CH3OH adsorbed on Ir(111) precovered with 1.9 acac per nm², 1.61 nm² cell, acac: acetylacetonate by r²SCAN+rVV10//rev-vdW-DF2 (remark: the same calculation in rev-vdW-DF2 missed its lab check on clean surfaces; the clean surface's cell may differ in width) -> ΔE_ads relative to the clean surface (positive = weaker adsorption) -0.12 eV
SiH3 adsorbed on Si-terminated MnP-type RhSi(011) (axes b < a < c) precovered with 4.4 PF3 per nm², slab area 1.58 × 10⁻¹⁴ cm² per cell by r²SCAN+rVV10//rev-vdW-DF2 (remark: the same calculation in rev-vdW-DF2 missed its lab check on clean surfaces; an adsorbed state may be short-lived) -> ΔE_ads relative to the clean surface (positive = weaker adsorption) 0.65 eV
H2O adsorbed on Ru(10-15) precovered with 1.2 dmbd per nm², 1.69 nm² cell, dmbd: 2,3-dimethylbutadiene by r²SCAN+rVV10//rev-vdW-DF2 (remark: the same calculation in rev-vdW-DF2 missed its lab check on clean surfaces; the clean surface's cell may differ in width) -> ΔE_ads relative to the clean surface (positive = weaker adsorption) 0.04 eV
TaF4 on Si-terminated TaSi2(10-12) with 15.7 preadsorbed Si atoms per nm², slab area 1.53 × 10⁻¹⁴ cm² per cell by optB88-vdW//rev-vdW-DF2 (remark: the same calculation in rev-vdW-DF2 missed its lab check on clean surfaces; the surface itself rearranges; the layer rearranges into a lower form than its reference; the layer is metastable; the clean surface was searched harder than the layer) -> ΔE_ads relative to the clean surface (positive = weaker adsorption) 0.50 eV
OH adsorbed on Mo(110) precovered with 1.1 PhMe per nm², slab area 1.75 × 10⁻¹⁴ cm² per cell by r²SCAN+rVV10//rev-vdW-DF2 (remark: the same calculation in rev-vdW-DF2 missed its lab check on clean surfaces; the clean surface's cell may differ in width) -> ΔE_ads relative to the clean surface (positive = weaker adsorption) 0.06 eV
Rh(Me-amd)(CO)2 adsorbed on Rh(111) precovered with 10.2 Si per nm², 1.57 nm² cell, Me-amd: N,N'-dimethylacetamidinate by RPBE//rev-vdW-DF2 (remark: the same calculation in rev-vdW-DF2 missed its lab check on clean surfaces; the surface itself rearranges; a ligand is bound by another atom than usual; it binds differently on the clean surface) -> ΔE_ads relative to the clean surface (positive = weaker adsorption) -0.80 eV
H2 adsorbed on Si-terminated PtSi(011) (axes b < a < c) precovered with 5.1 CH3 per nm², slab area 1.58 × 10⁻¹⁴ cm² per cell by r²SCAN+rVV10//rev-vdW-DF2 (remark: the same calculation in rev-vdW-DF2 missed its lab check on clean surfaces; an adsorbed state may be short-lived) -> ΔE_ads relative to the clean surface (positive = weaker adsorption) 0.01 eV
Al(CH3)2 adsorbed on Al-terminated RuAl(100) precovered with 16.7 O per nm², 1.07 nm² cell by optB88-vdW//rev-vdW-DF2 (remark: the same calculation in rev-vdW-DF2 missed its lab check on clean surfaces; the surface itself rearranges; the layer rearranges into a lower form than its reference; an adsorbed state may be short-lived; it binds differently on the clean surface) -> ΔE_ads relative to the clean surface (positive = weaker adsorption) -2.73 eV
adsorbed H atom on the Si-terminated (112) surface of tetragonal MoSi2 carrying 2.4 preadsorbed (CH3)3CN per nm², slab area 1.65 × 10⁻¹⁴ cm² per cell by RPBE//rev-vdW-DF2 (remark: the same calculation in rev-vdW-DF2 missed its lab check on clean surfaces; the clean surface's cell may differ in width) -> ΔE_ads relative to the clean surface (positive = weaker adsorption) -0.02 eV
Al(CH3)2Cl on Al-terminated Al3Ta(110) with 8.6 preadsorbed CH3 per nm², slab area 1.4 × 10⁻¹⁴ cm² per cell by optB88-vdW//rev-vdW-DF2 (remark: the same calculation in rev-vdW-DF2 missed its lab check on clean surfaces; the layer has a lower arrangement that the search missed; it binds differently on the clean surface) -> ΔE_ads relative to the clean surface (positive = weaker adsorption) 0.78 eV
Al(CH3CH(CH2)CH3)3 adsorbed on Al-terminated θ-CuAl2(001) precovered with 2.7 (Cp) per nm², slab area 1.83 × 10⁻¹⁴ cm² per cell by rev-vdW-DF2 (remark: this method missed its lab check on clean surfaces; an adsorbed state may be short-lived; it binds differently on the clean surface) -> ΔE_ads relative to the clean surface (positive = weaker adsorption) 0.10 eV
SiH3SiHSiH3 on Cl-precovered (5.7 nm⁻²) Ni-terminated δ-Ni2Si(100), b<a<c, slab area 1.05 × 10⁻¹⁴ cm² per cell by rev-vdW-DF2 (remark: this method missed its lab check on clean surfaces; a bond is so stretched that an adsorbate may be little more than its pieces; an adsorbed state may be short-lived) -> ΔE_ads relative to the clean surface (positive = weaker adsorption) 2.30 eV
Ni(iPr-dad)2 adsorbed on Ni/Si-terminated NiSi(111) precovered with 3.9 Cl per nm², 1.54 nm² cell, iPr-dad: 1,4-diisopropyl-1,4-diazabutadiene by r²SCAN+rVV10//rev-vdW-DF2 (remark: the same calculation in rev-vdW-DF2 missed its lab check on clean surfaces; includes a transfer of charge that depends on the cell, and is probably overstated; the search may have missed a lower arrangement of the layer; it binds differently on the clean surface) -> ΔE_ads relative to the clean surface (positive = weaker adsorption) 0.60 eV
NiCp(NO) adsorbed on Si-terminated NiSi2(111) precovered with 5.2 I per nm², slab area 1.15 × 10⁻¹⁴ cm² per cell by RPBE//rev-vdW-DF2 (remark: the same calculation in rev-vdW-DF2 missed its lab check on clean surfaces; an adsorbed state may be short-lived; it binds differently on the clean surface) -> ΔE_ads relative to the clean surface (positive = weaker adsorption) 1.55 eV
AlH(CH3)2 on the Al/Rh-terminated (110) surface of RhAl at an initial CH3 coverage of 7.9 nm⁻², slab area 1.01 × 10⁻¹⁴ cm² per cell by rev-vdW-DF2 (remark: this method missed its lab check on clean surfaces; a bond is so stretched that an adsorbate may be little more than its pieces; it binds differently on the clean surface) -> ΔE_ads relative to the clean surface (positive = weaker adsorption) 1.92 eV